{"formula": "TiTaMoIr(110)", "sg": "#216", "case": "6.6 Å slab", "xc": "PET-MAD-S 1.6 (machine-learned potential)", "γ_surf [J/m2]": 2.90}